Calculated properties

r2SCAN+rVV10 predicts that the half-OH, half-H terminated Si(100)-(2×1) surface (one of each per dimer, every OH on the same side of the row) with Cl in place of 3.4 OH per nm² (A = 1.18 nm² per surface cell) (remark: this method missed its lab check on level shifts) has a highest occupied energy level in the top half of the slab with respect to vacuum of -5.88 eV and a lowest unoccupied eigenvalue of the upper half of the slab, aligned to the vacuum level of -4.50 eV.
dielectric-dependent range-separated hybrid r2SCAN predicts that As on In's site in free-standing monolayer InSe (remark: such values missed their lab check) has a trap level Et − Ev (0/−) of 2.70 eV, a trap depth Ec − Et (0/−) of 0.48 eV and a charge-state transition energy E(0/-1) on the absolute vacuum scale of -4.25 eV.
TASK predicts that an O vacancy near the interface of HfO2/SiO2 on Si(001) (0.1 Å into the amorphous SiO2 from interface 2, the first interface of SiO2 with HfO2, at a site bonded to 2 Hf + 1 Si) (remark: one site in one model; shallow levels aren't counted) has a thermodynamically stable charge state with the Fermi level at the Si valence band maximum of 2 e and an equilibrium charge state at EF = EC in Si of 0.00 e.
r2SCAN+rVV10//rev-vdW-DF2 predicts that the reaction Al(CH3)2* → Al(CH3)* + CH3* on Al-terminated θ-CuAl2(001) (remark: this method puts whole depositions too far uphill) has a reaction energy relative to isolated adsorbed species, without coadsorbate interactions of -0.07 eV.
PW6B95-D3(BJ)//ωB97X-D3(BJ) gives the gas-phase reaction Si(CH3)3(NHSi(CH3)3) + Si(O)(OSiH3)3 → Si(CH2)(CH3)2(NHSi(CH3)3) + Si(OH)(OSiH3)3 (second reactant: a molecular model of a non-bridging oxygen, which is an Si-O radical; surface modeled: silica) (remark: not checked against measurements) an enthalpy change of the reaction at 298 K of -79.4 kJ/mol.
optB88-vdW//r2SCAN+rVV10 predicts that the reaction MoO2Cl2 → MoO2Cl* + Cl* at a full inhibitor layer of pivalic acid (bound by tBuCOOH → C5H9O2* + ½ H2; 3.9 per nm²) on bare TiN(100) (1.78 nm² cell) (remark: not checked against measurements; its electronic state is in doubt; the reference layer relaxed to a lower form) has an ETS relative to the separated reactants of 1.32 eV and an inhibitor-induced shift in transition-state energy (inhibited minus uninhibited surface, each at its best site) of 4.80 eV.
hybrid DFT (HSE06) predicts that Ge on S's site in 3R-MoS2 (R3m) (on the 3a site with 3 Mo neighbours at a mean 2.40 Å) has a ZPL (h⁺ capture at q = -2) of 0.86 eV, a lattice relaxation energy for hole capture by the -2 charge state of 0.12 eV, a mean energy of the phonons coupled to hole capture by a centre of charge -2 of 24 meV, a lower limit of the Huang-Rhys parameter for hole capture at q = -2 of 5.3, a classical barrier ΔEb for non-radiative hole capture in the -2 charge state of 1.09 eV and a luminescence peak if a centre of charge -2 captures a hole radiatively of 0.74 eV.
r2SCAN on HSE06 geometries gives a pair made of the O self-interstitial and substitutional Sn on the Ga site (O_i–Sn_Ga) in InGaZnO4 (P2/m, no. 10) (Ga and Zn ordered in rows, charge 0, spin 1/2, about C1 symmetry, nucleus: Zn with 5 O at 1.94 to 2.14 Å, 2.14 Å from the atom with the most spin, mean of 2 alike) (remark: this charge is never the stable one; the isotropic part lacks core polarization) a ⁶⁷Zn isotropic hyperfine interaction A_iso of -20.9 MHz and a ⁶⁷Zn anisotropic hyperfine constant b (A∥ = a + 2b) of 0.92 MHz.